First-principles data

ordered In0.875Al0.125N (Amm2, No. 38) | DFT (PBEsol) | energy of formation: -0.1 eV per atom
CsGa6 (Pm-3m) | SevenNet-l3i5 (machine-learned potential) | energy of formation: 0.0 eV per atom
HfPtIn5 (P4/mmm, No. 123) | DFT (PBEsol) | energy of formation: -0.2 eV per atom
ordered Cd0.5Zn0.5Se (Pmc2_1, No. 26) | DFT (PBEsol) | energy of formation: -0.6 eV per atom
Sc4AsTe4 (I4/m, No. 87) | revTPSS (remark: doubtful: it includes the strain energy of another functional's geometry) | energy of formation: -1.3 eV per atom
K2SrMnV2O8 (P-3m1) | DFT (r2SCAN) | energy of formation: -2.7 eV per atom
Pd12CoSn3 (P4/mmm, No. 123) | DFT (r2SCAN) (remark: doubtful: it includes the strain energy of another functional's geometry) | energy of formation: -0.4 eV per atom
Mg3Hg3Se4Te2 (P3m1) | SG4 | energy of formation: -0.6 eV per atom